Simulation summary

## F-terminated m-HfO₂(-111) (18.3 F nm⁻²), C atom (bonded to 3 H and Al; one of 2 alike) of intact adsorbed AlMe2Cl, coverage 0.76 per nm²
r²SCAN ΔSCF on r²SCAN+rVV10 geometries results
remark: its lab check passed, but had no case like this; the surface is metastable, as it has a lower form; a bond of the surface opens
C 1s BE (vs. E_vac of the adsorbate-free surface, one-point calibration to experiment): 288.84 eV